Simulation summary

HfO2 (space group Pca21), Al on Hf's site next to Ti on Hf's site, charge 0, spin 1/2, about C1 symmetry, nucleus: O with 1 Ti at 1.84 Å and 2 Hf at 2.23 to 2.37 Å, 2.76 Å from the atom with the most spin
functional: HSE06 hybrid DFT
remark: a lower, rearranged state exists; the electron may be partly the host's own
p contribution to the site's PAW-sphere spin magnetisation: 0.029 electrons

α-Al2O3 (space group R-3c), Si on Al's site next to Zr on Al's site, charge +1, spin 1/2, about C1 symmetry, nucleus: O with 4 Al at 1.89 to 1.99 Å, 3.05 Å from the atom with the most spin
functional: HSE06 hybrid DFT
remark: this charge is never the stable one
p contribution to the site's PAW-sphere spin magnetisation: 0.004 electrons